First-principles data

Within DFT (r2SCAN), BiY₆O₁₂ in R3̄ is found to have an avg. Bader charge (Y) of 2.24 e, an avg. Bader charge (Bi) of 2.61 e and an avg. Bader charge (O) of -1.34 e.
Within DFT (r2SCAN), In₃Nb₄Ta₂C₃ in C2/c is found to have an avg. Bader charge (Ta) of 1.28 e, an avg. Bader charge (Nb) of 1.21 e, an avg. Bader charge (In) of -0.52 e and an avg. Bader charge (C) of -1.94 e.